[DFT (PBE)] U4Al13 [Im-3m]: formation energy = -0.12 eV per atom
[DFT (PBE)] Gd3GaS6 [Cmc21]: volume = 23.8 Å³ per atom
[r2SCAN meta-GGA] SiB2P2 [P1], spin-restricted: formation energy = -0.28 eV per atom
[r2SCAN+rVV10] In3AuSb2Te2 [P-4m2]: bulk modulus = 48 GPa